First-principles data

Within Boltzmann equation in PET-MAD, on a structure that the potential relaxed and DFT didn't, SrB2C8 (space group Pnna) (temperature: 300) is found to have a c-axis lattice thermal conductivity at room temperature from the Boltzmann transport equation with a machine-learned potential of 58.35 W/m-K.